First-principles data

1. gaseous bis(1-dimethylamino-2-methyl-2-propoxo)nickel (Ni(dmamp)2), C atom (bonded to O and 3 C; one of 2 alike), single molecule in vacuum: r2SCAN on r2SCAN+rVV10 geometries Bader charge on C in the ground state 0.67 e, Bader atomic charge q(C) in the core-hole final state, hole charge counted -0.47 e
2. OH-terminated amorphous HfO2 (6.7 OH nm⁻²), C atom (bonded to 3 H and Al; 0.3 Å below the adsorbate-free surface's top heavy atom) of intact adsorbed AlMe2(OiPr), areal coverage of 0.84 per square nanometer: r2SCAN on r2SCAN+rVV10 geometries (remark: one small patch, and a learned potential made the glass) Bader charge on C in the ground state -0.71 e, Bader atomic charge q(C) in the core-hole final state, hole charge counted -1.37 e, screening electrons gained by the adsorbate with the core hole (Bader count, which overstates charge transfer) 0.11
3. adsorbate-free Cu (111) facet, C atom (bonded to 3 H and Sb; one of 3 alike) of intact adsorbed SbMe3, areal coverage of 1.14 per square nanometer: r2SCAN on r2SCAN+rVV10 geometries Bader charge on C in the ground state -0.46 e, Bader atomic charge q(C) in the core-hole final state, hole charge counted -1.25 e, screening electrons gained by the adsorbate with the core hole (Bader count, which overstates charge transfer) 0.56
4. α-cristobalite SiO2(101) with 4.9 single silanols per nm², C atom (in C12H30HfN3; bonded to 3 H and C; one of 6 alike) of the adsorbed product of the step O-H* + Hf(NEt2)4 → O-Hf(NEt2)3* + HNEt2, coverage 0.61 per nm²: r2SCAN on r2SCAN+rVV10 geometries (remark: the product may have lower forms) Bader charge on C in the ground state -0.07 e, Bader atomic charge q(C) in the core-hole final state, hole charge counted -1.13 e, screening electrons gained by the adsorbate with the core hole (Bader count, which overstates charge transfer) 0.06, difference between the highest and lowest initial-state C 1s shifts of like atoms 0.38 eV
5. adsorbate-free Ru (0001) facet, C atom (bonded to 2 H, C and Ga, and to Ru of the surface; one of 3 alike) of intact adsorbed GaEt3, areal coverage of 0.99 per square nanometer: r2SCAN on r2SCAN+rVV10 geometries (remark: at best metastable, as a reacted form is lower) Bader charge on C in the ground state -0.38 e, Bader atomic charge q(C) in the core-hole final state, hole charge counted -1.17 e, screening electrons gained by the adsorbate with the core hole (Bader count, which overstates charge transfer) 0.59
6. clean RuAl(110) surface, C atom (bonded to H and 2 C, and to Ru of the surface; one of 2 alike) of intact adsorbed (benzene)(1,3-cyclohexadiene)ruthenium, areal coverage of 1.00 per square nanometer: r2SCAN on r2SCAN+rVV10 geometries (remark: partly dissociated, with a bond stretched by over 18%; at best metastable, as a reacted form is lower) Bader charge on C in the ground state -0.10 e, Bader atomic charge q(C) in the core-hole final state, hole charge counted -1.21 e, screening electrons gained by the adsorbate with the core hole (Bader count, which overstates charge transfer) 0.88, difference between the highest and lowest initial-state C 1s shifts of like atoms 0.08 eV
7. 4H-SiC, complex of a N-for-C substitution and a C antisite on the Si site, 4H polytype, +1 charge state, Si site with 4 C neighbors at 1.88–1.89 Å and C site with 4 Si neighbors at 1.88–1.90 Å: r2SCAN net atomic charge from Bader analysis for one C atom 1.3 Å from the center of the defect 0.03 e, 3-atom average of the C net atomic charge (Bader) at 2.1 Å from the defect center -1.81 e, 3-atom average of the Si net atomic charge (Bader) at 2.4 Å from the defect center 2.82 e, 3-atom average of the Si net atomic charge (Bader) at 3.1 Å from the defect center 2.70 e, 2-atom average of the C net atomic charge (Bader) at 3.8 Å from the defect center -2.74 e, 3-atom average of the Si net atomic charge (Bader) at 3.8 Å from the defect center 2.71 e
8. bare bixbyite Y2O3(111), C atom (in C2H3O2; bonded to 3 H and C) of reacted acetic acid (split into C2H3O2 (on Y) and H (on O)), coverage 0.52 per nm²: r2SCAN on r2SCAN+rVV10 geometries (remark: other products may be lower) Bader charge on C in the ground state -0.02 e, Bader atomic charge q(C) in the core-hole final state, hole charge counted -1.09 e, screening electrons gained by the adsorbate with the core hole (Bader count, which overstates charge transfer) 0.11